Calculated properties

Compound  Space group  Case  Theory  Remark  Fermi velocity averaged over the Fermi surface [10⁵ m/s]
ZrS  P4/nmm  +2.25% shear strain between [100] and [001]  AM05  doubtful  4.969